DFT results

| Crystal | Symmetry | Case | Theory | Remark | Result |
|---|---|---|---|---|---|
| NiCo2Nb | P4/mmm | - | r2SCAN-L | - | average DOS within approximately ±0.2 eV of the Fermi level 0.419 states/eV per atom; average Fermi velocity 2.986 10⁵ m/s; spin polarization near the Fermi level -79.29 %; maximum spin magnetic moment on a single atom 0.536 μ_B |
| AlTi | Fd-3m | - | HSE06 | - | average DOS within approximately ±0.2 eV of the Fermi level 0.583 states/eV per atom; spin polarization near the Fermi level -38.15 %; maximum spin magnetic moment on a single atom 1.540 μ_B |
| NiAuAg2 | R3m | - | LDA | - | average DOS within approximately ±0.2 eV of the Fermi level 0.663 states/eV per atom; average Fermi velocity 4.762 10⁵ m/s; spin polarization near the Fermi level -26.82 %; maximum spin magnetic moment on a single atom 0.234 μ_B |
| Pt2BaAs | I-42d | P = 0.5 GPa | HSE06 | doubtful | average DOS within approximately ±0.2 eV of the Fermi level 0.207 states/eV per atom |
| SrNi2Si2 | I4/mmm | -1.2% biaxial strain in the (001) plane | MS0 | - | average DOS within approximately ±0.2 eV of the Fermi level 0.559 states/eV per atom; strain-induced change in total energy 2.329 meV atom⁻¹; mean biaxial stress (tension positive) -1.972 GPa |
| ZnGa3Al4 | Imm2 | - | HSE06 | - | average DOS within approximately ±0.2 eV of the Fermi level 0.325 states/eV per atom |
| NiCo3GeSi3 | R3 | - | N12 | - | average DOS within approximately ±0.2 eV of the Fermi level 0.393 states/eV per atom |
| W2VNb | F-43m | - | r²SCAN | - | average DOS within approximately ±0.2 eV of the Fermi level 0.798 states/eV per atom; average Fermi velocity 5.789 10⁵ m/s; intraband plasma frequency ωp (isotropic average) 7.471 eV; orientation-averaged ρλ product 6.329 10⁻¹⁶ Ω m² |
| Sn3Ge2C | I-4m2 | +2% uniaxial strain along [001] | revTPSS | - | average DOS within approximately ±0.2 eV of the Fermi level 0.166 states/eV per atom |
| Ca3MgO | Pm-3m | - | HSE06 | - | average DOS within approximately ±0.2 eV of the Fermi level 0.395 states/eV per atom |
| Cu4RhNb | F-43m | P = 6 GPa | r2SCAN+rVV10 | - | average DOS within approximately ±0.2 eV of the Fermi level 0.288 states/eV per atom |
| Ga4PNSb2 | Amm2 | - | HSE06 | - | average DOS within approximately ±0.2 eV of the Fermi level 0.195 states/eV per atom; polycrystalline shear modulus in the Voigt-Reuss-Hill approximation 25.56 GPa; polycrystalline Young's modulus (Hill) 68.56 GPa; νH 0.341; Vickers hardness predicted by an empirical model 3.860 GPa; longitudinal wave velocity of the polycrystalline aggregate 4.415 km/s |
| AuLaSi2 | R-3m | - | PBEsol | - | average DOS within approximately ±0.2 eV of the Fermi level 0.204 states/eV per atom; average Fermi velocity 4.735 10⁵ m/s; polycrystalline shear modulus in the Voigt-Reuss-Hill approximation 43.71 GPa; polycrystalline Young's modulus (Hill) 114.8 GPa; stiffness matrix element C11 182.4 GPa; stiffness matrix element C12 74.93 GPa |
| BiCa2Sb2 | Immm | - | rev-vdW-DF2 | - | average DOS within approximately ±0.2 eV of the Fermi level 0.442 states/eV per atom |
| TaN | Pm-3m | - | r2SCAN+SOC | - | average DOS within approximately ±0.2 eV of the Fermi level 0.699 states/eV per atom |
| Au5Ag | Cmmm | +1% uniaxial strain along [010] | HSE06 | - | average DOS within approximately ±0.2 eV of the Fermi level 0.222 states/eV per atom |
| Ga2Cu2ScY | P-3m1 | - | r²SCAN | - | average DOS within approximately ±0.2 eV of the Fermi level 0.382 states/eV per atom; intraband plasma frequency ωp (isotropic average) 4.038 eV; Drude plasma frequency for light polarized in the basal plane 4.145 eV; bare c-axis plasma frequency ωp,c 3.813 eV; orientation-averaged ρλ product 18.07 10⁻¹⁶ Ω m²; ab-plane ρ × λ 17.99 10⁻¹⁶ Ω m² |
| PtNiCu2 | P4/mmm | - | PBEsol+SOC | doubtful: the average over energy may be far from the value at the Fermi level itself, and can even change the other way | average DOS within approximately ±0.2 eV of the Fermi level 1.165 states/eV per atom |
| B8 AlP | - | P = 4 GPa | LDA | - | average DOS within approximately ±0.2 eV of the Fermi level 0.163 states/eV per atom; average Fermi velocity 6.214 10⁵ m/s |
| PtLa2CaO | P4/mmm | - | vdW-DF3-opt2 | - | average DOS within approximately ±0.2 eV of the Fermi level 0.740 states/eV per atom |
| GaHf2C | R-3m | - | HSE06 | - | average DOS within approximately ±0.2 eV of the Fermi level 0.230 states/eV per atom; average Fermi velocity 7.389 10⁵ m/s |
| NbHf2C3 | P-3m1 | - | MS-B86bl | - | average DOS within approximately ±0.2 eV of the Fermi level 0.252 states/eV per atom |
| HfNbCSn | P6_3mc | - | r²SCAN | - | average DOS within approximately ±0.2 eV of the Fermi level 0.509 states/eV per atom |
| AgPt6Sb | Fm-3m | - | r2SCAN+D3(BJ) | - | average DOS within approximately ±0.2 eV of the Fermi level 0.678 states/eV per atom |